Computed values

With TASK on r²SCAN geometries, we obtain for R3m InGaZnO4 with 11.1% of the Ga atoms replaced by Ta (1.4×10²¹ cm⁻³) (ordered uncharged dopants in a crystal with separate gallium and zinc layers, r2SCAN-optimized lattice of the undoped material, spin-orbit effects ignored) (remark: not checked against measurements) a mean energy of the lowest Ta d level in the conduction band (above the valence band edge) of 4.50 eV, a bottom of the lowest Ta d level in the conduction band (above the valence band edge) of 4.33 eV, a top of the lowest Ta d level in the conduction band (above the valence band edge) of 4.55 eV, a filling of the lowest Ta d level in the conduction band of 1 % and a share on Ta of the lowest Ta d level in the conduction band of 66 %.